Task: estimate the GGA-PBEsol result for ScInGa$_2$O$_6$ (scandium indium gallium oxide) (space group R3) (SL with (m, n) = (2, 2)).
Answer: formation energy -2.27 eV/atom